Simulation summary

Q: What does r2SCAN meta-GGA give for AsO3Sc (Pnma)?
A: The atomic volume is 11.9 Å3/atom.

Task: estimate the a search for hops corrected in HSE06 (with a learned potential, which alone relaxed some or all structures) result for orthorhombic strontium plumbate (Pnma).
Answer: HSE06 migration energy for three-dimensional vacancy-mediated O diffusion 0.45 eV

Q: What does self-consistent phonons (a learned potential corrected by r²SCAN+U, on DFT's structure as the potential relaxed it when warm) give for 2H-strontium nickelate (temperature: 300)?
A: The minimum static SCPH frequency in the superlattice at 300 K with an r2SCAN+U-corrected potential is -13 1/cm, the static frequency of the softest cell-doubling phonon at 300 K (SCPH, r2SCAN+U-corrected potential) is -13 1/cm, the static phonon frequency ω of the lowest-lying optical Γ mode at 300 K via SCPH with an r2SCAN+U-corrected ML force field is 62 1/cm, the static frequency of the lowest zone-center optical phonon, if polar, at 300 K (SCPH, r2SCAN+U-corrected potential) is 62 1/cm, the anharmonicity measure σ at 300 K including zero-point motion (SCPH, r2SCAN+U-corrected potential) is 0.24 and the SCPH crystal volume at T = 300 K (r2SCAN+U-corrected ML potential) is 12.10 Å3/atom.

Task: estimate the G0W0@r²SCAN result for KScO2 (R-3m).
Answer: calculated Eg^G₀W₀ 6.31 eV

Q: What does r²SCAN+rVV10 give for Ag2InSc (Fm-3m)?
A: The formation energy from the elements is -0.35 eV per atom.

Q: What does r2SCAN meta-GGA give for In48Li16NNa8 (Fmmm) (non-spin-polarized)?
A: The atomic volume is 23.8 Å3/atom.

Task: estimate the RPA, on RPBE's structures result for the (100) surface plane of lautite (AsCuS) (Pnma) (sites: 1).
Answer: RPA adsorption energy of OOH 4.33 eV

Q: What does HSE06 hybrid DFT give for ErBiO3 (R3c) (remark: 4f levels left out)?
A: The calculated Eg is 4.22 eV.